{"compound": "cubic Sc2O3", "system": "Br_O", "method": "HSE", "closest bromine–oxygen distance, charge state +5 [Å]": 1.71, "Br off-site displacement, q = +5 [Å]": 1.84, "closest bromine–oxygen distance, charge state +3 [Å]": 1.80, "Br off-site displacement, q = +3 [Å]": 0.75, "closest bromine–oxygen distance, charge state +2 [Å]": 2.29, "Br off-site displacement, q = +2 [Å]": 0.58}